Simulation summary

Calculations on Hf5Pt3 intermetallic (P-4m2) with PBEsol yield a volume per atom of 18.2 Å³/atom.